{"compound": "the reaction RhCl(PF3)2* → RhCl(PF3)* + PF3* on Rh(111) precovered with 11.4 Al per nm²", "system": "1.57 nm² cell", "method": "harmonic transition-state theory on RPBE//rev-vdW-DF2", "remark": "the surface itself rearranges; the layer rearranges into a lower form than its reference; an adsorbed state may be short-lived; it may split as it lands; counts from the reactant's rearranged layer; the top may be too high, as its layer is in a higher form than the reactant's; the search may have missed a lower arrangement of the layer; may be too fast, as any rise to the separated fragments isn't counted", "log10 of the rate constant of the forward reaction in s⁻¹ at 200 °C": 1.9, "log10 of the rate constant of the forward reaction in s⁻¹ at 300 °C": 3.9, "log10 of the rate constant of the forward reaction in s⁻¹ at 400 °C": 5.3}